First-principles data

- cubic YRuGa<sub>3</sub> (Pm-3m), r2SCAN structure: DFT (r2SCAN) ρ₀λ product (constant mean free path approximation) 21.6 ×10⁻¹⁶ Ω m²
- hexagonal HfI<sub>3</sub> (P6<sub>3</sub>/mcm), r2SCAN structure: LAK (remark: without dispersion, so weakly bound layers or chains may lie too far apart) product of bulk resistivity and electron mean free path for current along a, with constant mean free path 217 ×10⁻¹⁶ Ω m², resistivity–mean free path product for transport along c, constant-λ approximation 30.0 ×10⁻¹⁶ Ω m², resistivity scaling figure of merit ρλ (constant-λ approximation, from orientation-averaged σ) 70.6 ×10⁻¹⁶ Ω m²
- Lu3Pd4 (R-3), r2SCAN structure: r2SCAN + spin-orbit coupling product of bulk resistivity and electron mean free path for current along a, with constant mean free path 22.5 ×10⁻¹⁶ Ω m², resistivity–mean free path product for transport along c, constant-λ approximation 22.9 ×10⁻¹⁶ Ω m², resistivity scaling figure of merit ρλ (constant-λ approximation, from orientation-averaged σ) 22.6 ×10⁻¹⁶ Ω m²
- hexagonal Ti<sub>3</sub>Rh<sub>2</sub>In<sub>3</sub> (P-62m), r2SCAN structure: DFT (r2SCAN) product of bulk resistivity and electron mean free path for current along a, with constant mean free path 44.4 ×10⁻¹⁶ Ω m², resistivity–mean free path product for transport along c, constant-λ approximation 15.8 ×10⁻¹⁶ Ω m², resistivity scaling figure of merit ρλ (constant-λ approximation, from orientation-averaged σ) 27.7 ×10⁻¹⁶ Ω m²
- monoclinic CaCu (P2<sub>1</sub>/m), r2SCAN structure, axes b < a < c: DFT (r2SCAN) resistivity scaling figure of merit ρλ (constant-λ approximation, from orientation-averaged σ) 18.7 ×10⁻¹⁶ Ω m²
- B2 AuCd (Pm-3m): LAK (remark: not checked against measurements; the lattice has imaginary phonons at 295 K in one or more functionals) ρ₀λ product (constant mean free path approximation) 9.34 ×10⁻¹⁶ Ω m²
- NiAs-type NbS, r2SCAN structure: LAK (remark: the lattice has imaginary phonons at 295 K in one or more functionals) product of bulk resistivity and electron mean free path for current along a, with constant mean free path 7.44 ×10⁻¹⁶ Ω m², resistivity–mean free path product for transport along c, constant-λ approximation 8.67 ×10⁻¹⁶ Ω m², resistivity scaling figure of merit ρλ (constant-λ approximation, from orientation-averaged σ) 7.81 ×10⁻¹⁶ Ω m²
- NbReSi (Ima2), r2SCAN structure, axes c < a < b: DFT (r2SCAN) product of bulk resistivity and electron mean free path for current along a, with constant mean free path 32.5 ×10⁻¹⁶ Ω m², resistivity–mean free path product for transport along b, constant-λ approximation 36.2 ×10⁻¹⁶ Ω m², resistivity–mean free path product for transport along c, constant-λ approximation 45.9 ×10⁻¹⁶ Ω m², resistivity scaling figure of merit ρλ (constant-λ approximation, from orientation-averaged σ) 37.4 ×10⁻¹⁶ Ω m²
- L12 ZrRh3 (Pm-3m): hybrid DFT (HSE06) (remark: not checked against measurements) ρ₀λ product (constant mean free path approximation) 8.02 ×10⁻¹⁶ Ω m²
- orthorhombic Lu<sub>2</sub>Pt (Pnma), r2SCAN structure, axes b < a < c: r2SCAN + spin-orbit coupling product of bulk resistivity and electron mean free path for current along a, with constant mean free path 43.8 ×10⁻¹⁶ Ω m², resistivity–mean free path product for transport along b, constant-λ approximation 16.7 ×10⁻¹⁶ Ω m², resistivity–mean free path product for transport along c, constant-λ approximation 33.3 ×10⁻¹⁶ Ω m², resistivity scaling figure of merit ρλ (constant-λ approximation, from orientation-averaged σ) 26.6 ×10⁻¹⁶ Ω m²
- orthorhombic Li<sub>4</sub>La<sub>3</sub>Ge<sub>4</sub> (Immm), r2SCAN structure, axes a < b < c: DFT (r2SCAN) product of bulk resistivity and electron mean free path for current along a, with constant mean free path 23.2 ×10⁻¹⁶ Ω m², resistivity–mean free path product for transport along b, constant-λ approximation 59.1 ×10⁻¹⁶ Ω m², resistivity–mean free path product for transport along c, constant-λ approximation 40.2 ×10⁻¹⁶ Ω m², resistivity scaling figure of merit ρλ (constant-λ approximation, from orientation-averaged σ) 35.3 ×10⁻¹⁶ Ω m²
- Y2Au2Sn (P42/mnm), r2SCAN structure: DFT (r2SCAN) product of bulk resistivity and electron mean free path for current along a, with constant mean free path 41.3 ×10⁻¹⁶ Ω m², resistivity–mean free path product for transport along c, constant-λ approximation 15.9 ×10⁻¹⁶ Ω m², resistivity scaling figure of merit ρλ (constant-λ approximation, from orientation-averaged σ) 27.0 ×10⁻¹⁶ Ω m²
- 1T-TiTe2 (P-3m1), r2SCAN structure: DFT (r2SCAN) (remark: without dispersion, so weakly bound layers or chains may lie too far apart; the lattice has imaginary phonons at 295 K in one or more functionals) product of bulk resistivity and electron mean free path for current along a, with constant mean free path 27.8 ×10⁻¹⁶ Ω m², resistivity–mean free path product for transport along c, constant-λ approximation 198 ×10⁻¹⁶ Ω m², resistivity scaling figure of merit ρλ (constant-λ approximation, from orientation-averaged σ) 39.0 ×10⁻¹⁶ Ω m²
- tetragonal RbAu<sub>4</sub>In<sub>2</sub> (I4/mcm), r2SCAN structure: DFT-PBEsol product of bulk resistivity and electron mean free path for current along a, with constant mean free path 27.7 ×10⁻¹⁶ Ω m², resistivity–mean free path product for transport along c, constant-λ approximation 12.0 ×10⁻¹⁶ Ω m², resistivity scaling figure of merit ρλ (constant-λ approximation, from orientation-averaged σ) 19.3 ×10⁻¹⁶ Ω m²
- ScCd3 (P63/mmc), r2SCAN structure: LAK product of bulk resistivity and electron mean free path for current along a, with constant mean free path 15.4 ×10⁻¹⁶ Ω m², resistivity–mean free path product for transport along c, constant-λ approximation 13.2 ×10⁻¹⁶ Ω m², resistivity scaling figure of merit ρλ (constant-λ approximation, from orientation-averaged σ) 14.6 ×10⁻¹⁶ Ω m²
- BaPtCd2 (Cmcm), r2SCAN structure, axes a < c < b: DFT (r2SCAN) product of bulk resistivity and electron mean free path for current along a, with constant mean free path 15.3 ×10⁻¹⁶ Ω m², resistivity–mean free path product for transport along b, constant-λ approximation 30.5 ×10⁻¹⁶ Ω m², resistivity–mean free path product for transport along c, constant-λ approximation 18.7 ×10⁻¹⁶ Ω m², resistivity scaling figure of merit ρλ (constant-λ approximation, from orientation-averaged σ) 19.7 ×10⁻¹⁶ Ω m²